Calculated properties

Q: What does LAK on r²SCAN geometries give for an In atom (neighbours O at 2.09, 2.10, 2.13, 2.26 and 2.27 Å; nearest metal In at 3.23 Å; 2.27 Å from the defect) at an O vacancy (charge +1; the missing O was bonded to 3 In; nearest metals In at 2.0 Å, In at 2.2 Å, In at 2.3 Å, In at 3.1 Å and In at 3.6 Å) in amorphous In-Ga-Zn oxide (In:Ga:Zn = 10:1:1) (remark: a learned potential made the glass; it may ionize in a larger cell; this form is never the stable one in HSE06)?
A: The N_s↑ − N_s↓ in the atom's PAW sphere is 0.009 electrons, the atomic p spin population (PAW sphere) is 0.008 electrons and the d-orbital spin population in the atom's PAW sphere is 0.004 electrons.

Q: What does r²SCAN+rVV10 give for the reaction Ru(chd)(CO)3 → Ru(chd)(CO)2* + CO (Ru(chd)(CO)3 = tricarbonyl(1,3-cyclohexadiene)ruthenium) on amorphous Ta2O5 with 4.7 OH per nm² (1.27 nm² cell) (remark: one patch of a glass that a learned potential made; the slab has a lower form)?
A: The Ru–O bond length of the newly formed bond in the product is 2.24 Å.

Task: estimate the RPBE//rev-vdW-DF2 result for CH₃NH* → CH₃* + NH* on Ni-terminated δ-Ni₂Si(100) (b < a < c) (remark: not checked against measurements).
Answer: energy change of the surface reaction, each species adsorbed on its own 0.40 eV

Task: estimate the optB88-vdW//rev-vdW-DF2 result for Si adatom layer on the (111) face of molybdenum (1.2 nm² cell) (remark: lies above a mixture of thinner and denser layers in rev-vdW-DF2).
Answer: mean energy of formation per adsorbate from SiH₄(g) and H₂(g) at 2.5 per nm² -1.73 eV

Task: estimate the PBEsol on r²SCAN+rVV10 geometries result for a free-standing (0001) film of 6 cation layers cut from wurtzite (P63mc) GaN (2×2 cell, with 3 × (F⁻ added on the positive face and H⁺ added on the negative face) per 35 Å² cell) (remark: not checked against measurements; sensitive to the arrangement of H).
Answer: vacuum level offset ΔE_vac (positive polar face minus negative polar face) 3.38 eV

Q: What does optB88-vdW//rev-vdW-DF2 give for the reaction 5 NbF5(g) + 37/4 SiHCl3(g) + 37/4 H2(g) → Nb5Si3(s) + 25/4 SiF4(g) + 111/4 HCl(g) (remark: this method missed its lab check, putting depositions too far uphill)?
A: The ΔE_el for the reaction is 9.73 eV, the reaction free energy ΔG(T = 200 °C, p_i = 1 bar for each gas) is 3.73 eV, the reaction free energy ΔG(T = 300 °C, p_i = 1 bar for each gas) is 2.48 eV and the reaction free energy ΔG(T = 400 °C, p_i = 1 bar for each gas) is 1.24 eV.

Q: What does r²SCAN-D4//ωB97X-D3(BJ) give for dissociative ionization of gaseous SbS by electron impact to form Sb⁺ + S + 2 e⁻ (remark: not checked against measurements; an atom's spin-orbit lowering may be too small)?
A: The thermochemical threshold E_th(0 K) is 12.59 eV.

Task: estimate the r²SCAN result for a nearest-neighbor Si_In–V_In pair in InP (indium phosphide) (charge -2, Cs symmetry, local vibrational mode: the 5th highest of 6 found about its light atoms, in a phonon gap) (remark: its lab check passed, but had no case like this; further local modes may be missing).
Answer: mode frequency (harmonic) 204 cm^-1 and harmonic frequency with the defect's ²⁸Si replaced by ³⁰Si 202 cm^-1

Task: estimate the r²SCAN+rVV10 result for the reaction HfCp2Me2 → Hf(C5H5)2Me* + Me* (HfCp2Me2 = bis(cyclopentadienyl)dimethylhafnium) on non-crystalline TiO₂ with 4.1 surface OH groups per square nanometer (1.46 nm² cell) (remark: one patch of a glass that a learned potential made).
Answer: Hf–O separation at the saddle point for the bond that forms 2.27 Å, C–Ti separation at the saddle point for the bond that forms 2.32 Å, d_TS(Hf–C) of the bond cleaved in the reaction 2.51 Å and lower limit on the imaginary-mode wavenumber at the TS 207 cm^-1

Task: estimate the r²SCAN on HSE06 geometries result for Ge on In's site next to N on O's site in bixbyite In2O3 (space group Ia-3) (charge +1, spin 1/2, on the In site with 6 O at a mean 2.18 Å, about C1 symmetry, nucleus: In with 5 O at 2.13 to 2.32 Å and 1 N at 2.25 Å, 2.25 Å from the atom with the most spin) (remark: this charge is never the stable one).
Answer: ¹¹⁵In nuclear quadrupole coupling constant 97.4 MHz and atomic spin population (Voronoi partitioning) -0.006 electrons

Q: What does r²SCAN+rVV10 give for the band of the symmetric C-H stretch of CH3 bonded to Si (one mode per cell) at the reacting site after the step SiH3CH3(g) → SiH2CH3* + H* (at two bonded surface atoms (bare Si and bare Si)) on otherwise H-terminated Si(110) (1.3 nm² cell) (remark: not checked against measurements; this method's intensities are noisy on Si and Ge, and weak ones by twofold or more; the product may have lower forms)?
A: The IR intensity per cell from the dynamic dipole normal to the surface is 2.5 km/mol.

Task: estimate the scalar-relativistic PBE0 result for an isolated pair of neutral He and Ag atoms (lowest electronic state found, head-on collision, by centre-of-mass energy) (remark: not checked against measurements).
Answer: closest-approach distance at 1 eV 1.741 Å, closest-approach distance at 3 eV 1.418 Å, closest-approach distance at 10 eV 1.128 Å, closest-approach distance at 30 eV 0.883 Å, closest-approach distance at 100 eV 0.632 Å and closest-approach distance at 300 eV 0.4438 Å